## Zr3ON in R-3
r2SCAN meta-GGA results
relative width of the superconducting gap distribution on the Fermi surface in r2SCAN, with any spin-orbit coupling correction: 28 %
clean-limit London penetration depth (r2SCAN, with any spin-orbit correction): 85 nm
r2SCAN superconducting coherence length in the clean limit, including any spin-orbit correction: 46 nm
λ⟨ω²⟩ (r2SCAN, with any SOC correction): 680 meV²
r2SCAN logarithmically averaged phonon energy ħω_log, with the spin-orbit coupling correction if any: 25.7 meV

## inverse spinel Zn₂SnO₄ in Imma
TASK results
calculated Eg^dir − Eg (TASK): 0.00 eV

## Fe7Ge5O18 in P1
r2SCAN+U+rVV10 results
incompressibility: 202 GPa

## BiMg₂InN₄ in Pmn2₁
r2SCAN meta-GGA results
formation enthalpy: -0.20 eV atom⁻¹

## NaTaN₂ in I-42d
r2SCAN with the gap of HSE06, with independent particles results
maximum principal long-wavelength index of refraction: 2.32
effective single-oscillator energy: 6.3 eV

## SrV₂(AsO₄)₂F₂ in P1
r2SCAN+U results
formation enthalpy: -2.36 eV atom⁻¹

## TiOF in P4/mmm
rev-vdW-DF2 results
V/N: 10.8 A^3/atom

## NiNb₂Te₂O₁₀ in P-1
r2SCAN+U results
calculated lowest direct bandgap: 3.20 eV

## RbLiTe in P4/nmm
AMSET without the carriers' screening of phonons (r2SCAN's bands fitted to HSE06's, with spin-orbit coupling) results
μh (AMSET, 600 K): 4 cm² V⁻¹ s⁻¹
maximum p-type power factor at 600 K from AMSET: 1.7 μW/(cm K²)
thermoelectric power from AMSET for 10¹⁹ holes/cm³ at 600 K: 373 μV K⁻¹
figure of merit zT at 600 K and optimal hole doping, using an assumed value of κl: 0.10
AMSET hole mobility along the second-best axis at 600 K: 6 cm² V⁻¹ s⁻¹
hole POP scattering rate at 600 K (undoped crystal): 475.8 per ps

## Sr2CdAs2 in Cmc21
r2SCAN meta-GGA results
formation enthalpy: -1.15 eV atom⁻¹

## TiV₂O₄ in Cmmm
r2SCAN+rVV10 results
V/N: 10.5 A^3/atom

## half-Heusler TaRuSb(110) surface
r2SCAN meta-GGA results
ionization potential: 4.33 eV

## Li₈TaO₆ in P-1
r2SCAN meta-GGA results
largest site-resolved magnetic moment: 0.37 μ_B
Js: 0.00 T
lowest energy among non-FM spin configurations, referenced to FM: -8 meV per magnetic atom

## Mg3CdS4 in P-43m
DD-RSH-CAM with spin-orbit coupling results
calculated bandgap energy: 4.72 eV

## Zr₂CoCuSn₂ in P3m1
r2SCAN meta-GGA results
largest site-resolved magnetic moment: 0.75 μ_B
Js: 0.00 T
magnitude of the spin polarization at the Fermi level: 0.00 %
lowest energy among non-FM spin configurations, referenced to FM: -7 meV per magnetic atom

## Mg₂B in R-3m
r2SCAN meta-GGA results
V/N: 15.7 A^3/atom

## Sc₂CoGeSi in C2/m
r2SCAN meta-GGA results
mass per unit volume: 5.05 g/cm^3
E_hull (compound itself excluded from the hull): 3 meV atom⁻¹
crystal binding energy relative to isolated atoms: 5.09 eV atom⁻¹
electronic density of states at the Fermi level N(EF): 0.54 per eV per atom

## Cu₂InTe₃ in Cc
Boltzmann equation in r2SCAN+rVV10 results
remark: without scattering by electrons; metallic, and in good metals electrons carry most of the heat; the lattice part leaves out scattering by electrons, so may be too high
maximum-to-minimum directional phonon thermal conductivity ratio at 300 K from vdW-corrected r²SCAN: 1.05
vdW-corrected r2SCAN phonon thermal conductivity κph in the direction of poorest heat conduction at 300 K: 8.21 W/m-K
average lattice thermal conductivity at 300 K from the Boltzmann transport equation with r2SCAN: 8.40 W/m-K

## Sr₄Ir₆O₁₉ in I23
r2SCAN meta-GGA results
width of the hyperbolic energy window: 0.00 eV
chroma C*: 48
CIE L*: 45
a* value: 48
b* color value (+ yellow, − blue): 1
flat-surface absorptance averaged over the solar spectrum: 60 %

## Ba₂S₃ in I4₁md
r2SCAN+U+rVV10 results
elastic shear modulus: 18 GPa
elastic modulus: 46 GPa

## Th₂N₂Se in P-3m1, temperature: 300
HSE06 hybrid DFT results
lattice contribution to the thermal conductivity at 300 K, maximum over all directions (Boltzmann transport, HSE06): 19.83 W/m-K
direction-averaged LTC in the isotopically pure limit at 300 K (phonon BTE at the HSE06 level): 16.24 W/m-K
Γ_4ph/Γ_total of heat-carrying modes (300 K, BTE, HSE06): 6.0 %
phonon MFP at 50% of cumulative κL at 300 K from the HSE06 Boltzmann transport equation: 60.3 nm
phonon thermal conductivity along a at 300 K from the BTE with HSE06 force constants: 19.83 W/m-K
lattice contribution to the thermal conductivity along b at 300 K (Boltzmann transport, HSE06 hybrid functional): 19.83 W/m-K

## AgZn₂GaS₄(110) surface in Pmn2₁
r2SCAN meta-GGA results
surface energy: 0.37 J/m²

## CuZn2GaTe4 in I-42m, temperature: 300
Boltzmann equation in PBEsol results
average lattice thermal conductivity at 300 K from the Boltzmann transport equation (PBEsol): 12.18 W/m-K
lattice thermal conductivity along the least conductive direction at 300 K (BTE, PBEsol): 12.01 W/m-K
ratio of κph in the most conductive direction to that in the least conductive (300 K, Boltzmann equation, PBEsol): 1.02
mean frequency-normalised phonon broadening at 300 K from Boltzmann transport with the PBEsol functional: 1.05 %
ratio of off-diagonal to total phonon thermal conductivity at 300 K in a PBEsol BTE calculation: 1.13 %

## Fe₅GaAl₄ in P4/mmm
r2SCAN, from the optical spectrum results
plasma frequency of the Drude term: 2.06 eV

## rutile MnF₂
r2SCAN+U results
largest site-resolved magnetic moment: 4.26 μ_B
Js: 0.00 T
lowest energy among non-FM spin configurations, referenced to FM: -18 meV per magnetic atom
experiment: ordered moment 5 μB (rutile, for Mn)

## wurtzite ZnS in P63mc
HSEsol results
formation enthalpy: -0.97 eV atom⁻¹
experiment: ZnS (phase not stated): formation enthalpy -206 kJ/mol, or -1.068 eV/atom (298 K)

## Sr₃CaPt in Cm
r2SCAN meta-GGA results
mass per unit volume: 4.13 g/cm^3
E_hull (compound itself excluded from the hull): 55 meV atom⁻¹
crystal binding energy relative to isolated atoms: 3.07 eV atom⁻¹
electronic density of states at the Fermi level N(EF): 0.57 per eV per atom

## Li₂CuSn(110) surface in F-43m
r2SCAN meta-GGA results
surface energy: 0.85 J/m²

## ZrAu in Cmcm
optB86b-vdW results
formation enthalpy: -0.53 eV atom⁻¹

## BaSn3O4 in P-62c, carriers: holes
a model fitted to full electron-phonon transport (PBEsol, on bands fitted to HSE06's) results
peak directionally averaged thermoelectric power factor for holes, predicted by a model fit to full matrix elements: 5.8 μW/(cm K²)

## double perovskite Sr₂ScTaO₆ in P2₁/c
r2SCAN meta-GGA results
largest principal value of the r2SCAN BTE lattice thermal conductivity tensor at 300 K: 3.53 W/m-K

## Mg₂Ga₂Te₅ in P-3m1
r2SCAN+rVV10 results
V/N: 29.7 A^3/atom